monoclinic Ba$_{2}$CaAg$_{2}$S$_{4}$(010) surface (C2/m), 8.1 Å film / HSE06 / calculated minimum direct band gap: 1.896 eV
KScSe2 (P-3m1), (11-20) surface, 13.7 Å film / HSE06 / calculated minimum direct band gap: 2.445 eV
monoclinic SnSSe (C2/m), nanosheet, 2 layers / HSEsol / calculated minimum direct band gap: 1.654 eV
KZnP, slab cut parallel to the (11-20) plane, about 10 Å thick (on the ordered crystal's own axes) / GGA-PBEsol / calculated minimum direct band gap: 1.073 eV
KCuH2 (C2/m), (110) surface, 4.2 Å film / LDA / calculated minimum direct band gap: 1.723 eV
tetragonal KAuC$_{2}$(110) surface (P4/mmm), 14.9 Å film / HSE12 / calculated minimum direct band gap: 3.127 eV
monoclinic TlCuTiTe$_{3}$(010) surface (P2$_{1}$/m), 3.9 Å film / HSE06 / calculated minimum direct band gap: 1.786 eV
orthorhombic MgHg$_{2}$S$_{3}$(010) surface (Imm2), 12.3 Å film / HSE06 / calculated minimum direct band gap: 2.024 eV
tetragonal Ti$_{4}$CoBi$_{2}$(101) surface (I4/mcm), 4.4 Å film / HSEsol (remark: doubtful) / calculated minimum direct band gap: 0.315 eV
Ti2Te3 (C2/m), (100) surface, 18.0 Å film / HISS (remark: doubtful) / calculated minimum direct band gap: 0.713 eV
orthorhombic CsH$_{2}$I(100) surface (Pmmn), 10.8 Å film / HSE06 / calculated minimum direct band gap: 4.936 eV
ScAlO3 (P21/m), (010) surface, 11.3 Å film / HSE12s / calculated minimum direct band gap: 5.268 eV
rhombohedral CsSrBr$_{3}$ (R3c) / HSE06 / calculated minimum direct band gap: 5.762 eV
orthorhombic Rb$_{2}$CdO$_{2}$(001) surface (Pbcn), 6.3 Å film / PBEsol+D3 / calculated minimum direct band gap: 1.239 eV
orthorhombic LaAuS$_{2}$(001) surface (Pmma), 11.5 Å film / HISS / calculated minimum direct band gap: 1.863 eV
hexagonal RbZnP (P-6m2) / r²SCAN / calculated minimum direct band gap: 1.129 eV
CaY2Se4 (Imma), (110) surface, 5.8 Å film / LDA / calculated minimum direct band gap: 2.000 eV
LiTlSe2 (I-42d), (110) surface, 4.2 Å film / HSE06 / calculated minimum direct band gap: 2.471 eV
orthorhombic Sr$_{3}$SeTe$_{2}$(100) surface (Immm), 9.1 Å film / AM05 / calculated minimum direct band gap: 2.197 eV
trigonal SrSiV$_{2}$O$_{8}$(10-10) surface (P-3), 9.2 Å film / HISS / calculated minimum direct band gap: 5.466 eV
monoclinic Na$_{5}$H$_{4}$F(110) surface (C2/m), 9.5 Å film / HISS / calculated minimum direct band gap: 4.123 eV
monoclinic ScInZnSe$_{3}$ (P2$_{1}$/m) / r²SCAN / calculated minimum direct band gap: 1.548 eV
NaSbS$_{2}$, slab cut parallel to the (001) plane, about 11 Å thick, with Tl for the outermost Na / HSE06 / calculated minimum direct band gap: 0.727 eV
trigonal Cu$_{2}$AsCl(11-20) surface (P3m1), 5.0 Å film / BLYP (remark: doubtful: the gap is so narrow that the bands may be crossed or inverted) / calculated minimum direct band gap: 0.150 eV